AlTi2N in P6_3/mmc, No. 194, C at an interstitial site, C_N plus the kicked-out N atom, p_CH4 = p_H2 = 1 bar, competing compounds not considered
functional: r2SCAN
remark: not checked against measurements; the lowest interstitial has a host atom off its site, which may take a high barrier to reach; in the undisturbed crystal it would dissolve less, bind to vacancies more strongly and perhaps move faster; beyond the dilute limit, so only a formal value
log10 of the carbon solubility (atoms per host atom) at 800 °C: -0.6

tungsten mononitride (WN) in Pm-3m, No. 221, C at an interstitial site, CH4 and H2 partial pressures of 1 bar each, compound formation neglected
functional: r²SCAN+rVV10 on rescaled r²SCAN geometries
remark: not checked against measurements
log10 of the carbon solubility (atoms per host atom) at 100 °C: -8.9
log10 of the carbon solubility (atoms per host atom) at 400 °C: -3.0